| Formula | Symmetry | Method | Result |
|---|---|---|---|
| CuGaAl2O5 | P21/m | PET-MAD, harmonic, on a structure that the potential relaxed and DFT didn't | frequency of the softest zone-centre optic mode with a machine-learning interatomic potential (negative when imaginary) 34 cm^-1; ML-potential frequency of the top Gamma-point phonon excluding the LO shift 852 cm^-1; MLIP-predicted frequency of the softest cell-doubling mode (negative for an unstable mode) 17 cm^-1; wavenumber of the largest imaginary mode from a machine-learned force field (written as negative, 0 if absent) 0 cm^-1; highest phonon frequency from a machine-learned interatomic potential 852 cm^-1; first moment of the normalised phonon DOS from a machine-learned potential 428 cm^-1 |
| trigonal InMg2C | P3m1, No. 156 | a learned potential, harmonic, on a structure that the potential relaxed and DFT didn't | frequency of the softest zone-centre optic mode with a machine-learning interatomic potential (negative when imaginary) -13 cm^-1; ML-potential frequency of the top Gamma-point phonon excluding the LO shift 1561 cm^-1; MLIP-predicted frequency of the softest cell-doubling mode (negative for an unstable mode) -17 cm^-1; wavenumber of the largest imaginary mode from a machine-learned force field (written as negative, 0 if absent) -17 cm^-1; highest phonon frequency from a machine-learned interatomic potential 1608 cm^-1 |